formula, symmetry, functional, remark, bulk over shear modulus, longitudinal sound speed [km/s], transverse sound speed [km/s], mean sound speed [km/s], Debye temperature [K], minimum lattice thermal conductivity [W/(m K)]
Mn7SiO12, I41/acd, r2SCAN+U, -, 2.75, 7.54, 3.73, 4.19, 569, 1.7
RhAuBi₂, P-3m1, r²SCAN, "metallic, and in good metals electrons carry most of the heat", 3.89, 3.18, 1.39, 1.57, 164, 0.41
C15 SmRh₂, -, r²SCAN, "metallic, and in good metals electrons carry most of the heat", 2.70, 4.69, 2.34, 2.62, 298, 0.76
LaY₄Sc, C2/m, r²SCAN, "metallic, and in good metals electrons carry most of the heat", 1.83, 3.69, 2.07, 2.30, 214, 0.43